Calculations on the (11-20) surface of InAl2NAs2 (space group P3m1, trigonal) (7.7 Å thick) with r2SCAN yield a theoretical Eg (direct) of 1.244 eV. Calculations on the (010) surface of SrAu2SiSe4 (space group I222, orthorhombic) (19.3 Å thick) with HSE06 yield a theoretical Eg (direct) of 2.047 eV. With HSE06, we obtain for the (010) surface of Pb3SnSSe3 (space group Cm, monoclinic) (8.5 Å thick) a theoretical Eg (direct) of 1.766 eV. With LDA, we obtain for the (010) surface of LaO2 (space group C2/m, monoclinic) (4.1 Å thick) a theoretical Eg (direct) of 2.884 eV. With PBEsol, we obtain for the (11-20) surface of K4HgP2 (space group R-3m, rhombohedral) (14.0 Å thick) a theoretical Eg (direct) of 0.570 eV. With WC, we obtain for CsMgBr3 (space group P6_3/mmc, hexagonal) a theoretical Eg (direct) of 4.012 eV. Calculations on a two-dimensional crystal of InRhF6 (space group C2/m, monoclinic) (2L) with SCAN yield a theoretical Eg (direct) of 2.393 eV. With HSE06, we obtain for a (110) film of InGaAs2 (about 8 Å thick, with P for the outermost As) a theoretical Eg (direct) of 1.808 eV.